{"formula": "c-diindium trioxide", "case": "Mo replacing In next to Mg replacing In, charge +1, spin 1/2, on the In site with 6 O at a mean 2.18 Å and the In site with 6 O at a mean 2.19 Å, about C1 symmetry, nucleus: In with 6 O at 2.11 to 2.43 Å, 3.41 Å from the atom with the most spin", "xc": "HSE06", "remark": "the isotropic part lacks core polarization", "principal ¹¹⁵In hyperfine value (smallest in size) [MHz]": 35.6, "principal ¹¹⁵In hyperfine value (middle in size) [MHz]": 35.7, "principal ¹¹⁵In hyperfine value (largest in size) [MHz]": 37.4}